Computed values

Crystal  Space group  System  Functional  Remark  Result
CaSrAsI  R3m  -  HSE12s  -  computed band gap Eg 2.20 eV
Nb2Ge  P-62m  -  r2SCAN+SOC  -  ΔEf -0.40 eV/atom
ordered Ba0.5Ca0.5IrGe3  Amm2  at 3 GPa  r2SCAN  -  lowest optical phonon frequency at Γ (imaginary shown as negative) 80.14 cm-1
ZrHfSe2Te2  P2/m  on the lattice of ZrTiSe2Te2  r2SCAN+D3(BJ)  -  density of states within about 0.2 eV of the Fermi energy 0.136 states/eV per atom
GaTl2La3  P-3m1  -  PBEsol  -  C33 101.7 GPa; C44 17.43 GPa; ν_VRH 0.339; polycrystalline longitudinal sound velocity 3.080 km/s; vt (polycrystal) 1.520 km/s; elastic-constant Debye temperature TD 165.9 K
RhPtB2  I-4m2  -  HSE06  doubtful: the cell is unstable against strain in DFT  C11 244.7 GPa; C12 331.2 GPa; C13 124.7 GPa; C33 217.3 GPa; C44 17.49 GPa
V2Nb3TaC3  P3m1  -  PET-MAD-S 1.6 (machine-learned potential)  -  Voigt–Reuss–Hill shear modulus 65.72 GPa; VRH Young's modulus 178.0 GPa; C11 367.8 GPa; C12 106.8 GPa; C13 129.4 GPa; C33 370.0 GPa
MgLuPt2Al2  P-3m1  -  r2SCAN+rVV10  -  ΔEf -1.03 eV/atom
Zn6TiO8  Fm-3m  -0.75% uniaxial strain along [111]  HSE06  -  computed smallest valence-to-conduction band gap at the same k-point 3.314 eV
Al2NiMo  P4mm  -  PBEsol  -  volume 13.9 Å^3/atom
InGaBi2  P3m1  -  LDA  -  density of states within about 0.2 eV of the Fermi energy 0.080 states/eV per atom
HHgOF  Pnma  -  PBEsol  -  electron band mass 0.45 m_e
delta-SnAu  P6_3/mmc  +1% uniaxial strain along [0001]  BLYP  without LO-TO splitting  ω_max(Γ) 111 cm-1
AlGa3As3N  Pmm2  -  HSE06  -  ΔEf -0.41 eV/atom
BeSrSbH  P3m1  -  LDA  -  C33 84.39 GPa; C44 46.99 GPa; ν_VRH 0.184; polycrystalline longitudinal sound velocity 4.824 km/s; vt (polycrystal) 3.002 km/s; elastic-constant Debye temperature TD 377.6 K
AlNb2N  R-3m  -  r2SCAN  -  density of states within about 0.2 eV of the Fermi energy 0.633 states/eV per atom; average vF 2.783 10⁵ m/s; isotropically averaged Drude plasma energy 3.618 eV; ωp (basal plane) 4.153 eV; c-axis unscreened plasma energy 2.187 eV; orientation-averaged ρλ product 13.95 10⁻¹⁶ Ω m²